Tl₂ZnSiTe₄ (No. 121), neutral missing zinc atom, 32-site supercell / r²SCAN / mean radial shift ⟨Δr⟩ of the defect's first neighbours (negative if inward): 0.133 Å / maximum host-atom displacement Δr_max: 0.278 Å
Pb₂CdSeTe₂ (No. 164), neutral tellurium-on-lead antisite defect, 24-site supercell / HSE06 / mean radial shift ⟨Δr⟩ of the defect's first neighbours (negative if inward): -0.004 Å / maximum host-atom displacement Δr_max: 0.449 Å
BaMgAgGa (R3m), neutral Ag vacancy, 32-atom cell / r²SCAN / mean radial shift ⟨Δr⟩ of the defect's first neighbours (negative if inward): -0.018 Å / maximum host-atom displacement Δr_max: 0.209 Å
W₂MoReS₈ (No. 44), neutral rhenium-on-tungsten antisite defect, 24-site supercell / r2SCAN+rVV10 / mean radial shift ⟨Δr⟩ of the defect's first neighbours (negative if inward): -0.013 Å
Sr₂Pt₃PdAl₄ (No. 115), neutral missing aluminum atom (site 1 of 3), 30-site supercell / r²SCAN / mean radial shift ⟨Δr⟩ of the defect's first neighbours (negative if inward): 0.085 Å / maximum host-atom displacement Δr_max: 0.109 Å
Au₄In₃Sn₃Sb₂ (No. 8), neutral antimony-on-gold antisite defect (next to 5 In and 3 Sb), 36-site supercell / r²SCAN / mean radial shift ⟨Δr⟩ of the defect's first neighbours (negative if inward): 0.187 Å / maximum host-atom displacement Δr_max: 0.363 Å
TaMo₃Se₇Te (No. 156), neutral missing molybdenum atom (site 1 of 3), 36-site supercell / r2SCAN+rVV10 / mean radial shift ⟨Δr⟩ of the defect's first neighbours (negative if inward): -0.033 Å / maximum host-atom displacement Δr_max: 0.177 Å
Lu₅Ge₃C (No. 193), neutral germanium-on-carbon antisite defect, 36-site supercell / r²SCAN / mean radial shift ⟨Δr⟩ of the defect's first neighbours (negative if inward): 0.324 Å / maximum host-atom displacement Δr_max: 0.394 Å
Nb₄Mn₅Al (No. 123), neutral niobium-on-aluminum antisite defect, 40-site supercell / PBEsol / mean radial shift ⟨Δr⟩ of the defect's first neighbours (negative if inward): 0.024 Å / maximum host-atom displacement Δr_max: 0.108 Å
RuNiCu (No. 156), neutral missing nickel atom, 27-site supercell / r²SCAN / mean radial shift ⟨Δr⟩ of the defect's first neighbours (negative if inward): -0.021 Å / maximum host-atom displacement Δr_max: 0.040 Å
HfPt₂Si₂ (No. 139), neutral missing silicon atom, 25-site supercell / r²SCAN / mean radial shift ⟨Δr⟩ of the defect's first neighbours (negative if inward): -0.221 Å / maximum host-atom displacement Δr_max: 0.394 Å
ordered GaP₀.₃₇₅As₀.₆₂₅ (No. 8), neutral missing phosphorus atom (site 1 of 3), 32-site supercell / r²SCAN / mean radial shift ⟨Δr⟩ of the defect's first neighbours (negative if inward): -0.123 Å / maximum host-atom displacement Δr_max: 0.520 Å
CrI₃ (No. 162), neutral missing chromium atom, 24-site supercell / r2SCAN+D3(BJ) / mean radial shift ⟨Δr⟩ of the defect's first neighbours (negative if inward): 0.086 Å / maximum host-atom displacement Δr_max: 0.087 Å
MnCrAlO₄ spinel (No. 74), neutral chromium-on-aluminum antisite defect, 28-site supercell / r²SCAN / mean radial shift ⟨Δr⟩ of the defect's first neighbours (negative if inward): 0.064 Å / maximum host-atom displacement Δr_max: 0.078 Å
Ag2SnSbTe4 (P2/m), neutral Sn-on-Sb antisite, 32-atom cell / r²SCAN / mean radial shift ⟨Δr⟩ of the defect's first neighbours (negative if inward): 0.018 Å / maximum host-atom displacement Δr_max: 0.032 Å
TiTa2W5 (I4/mmm), neutral Ti vacancy, 32-atom cell / r²SCAN / mean radial shift ⟨Δr⟩ of the defect's first neighbours (negative if inward): -0.078 Å / maximum host-atom displacement Δr_max: 0.078 Å